Simulation summary

At the rev-vdW-DF2 level, Ge$_{3}$SO$_{6}$ [P2$_{1}$/m, #11] shows a CBM effective mass of 0.92 mₑ.
At the PW91 level, SrLuAl$_{4}$Ge$_{4}$ [P2/m, #10] shows a D(E) averaged from about 0.2 eV below to about 0.2 eV above E$_{F}$ of 0.210 states/eV per atom.